DFT results

At the r²SCAN+rVV10 level, C54-TiSi$_{2}$(001), restructured from the clean surface, after adsorbing 7.7 S per nm² (1.57 nm² cell) (remark: a rebuilt layer, which a real surface needn't reach) shows a pre-modification mean Bader charge, lifted surface Ti bonded to 5 added S of 1.20 e, a mean Bader charge on the modified surface, lifted Ti bonded to 5 added S of 1.61 e, a mean interatomic distance r(Ti–Si) in the unmodified structure for back bonds that remain intact when surface Ti binds 5 added S and is lifted of 2.591 Å and an average length of the remaining back bonds to Si on the modified surface, for lifted surface Ti binding 5 added S of 2.856 Å.
At the optB86b-vdW on r²SCAN geometries level, interstitial Li in TiC (Fm-3m) (remark: not checked against measurements) shows a dissolution energy of Li, referenced to bulk Li of 3.80 eV.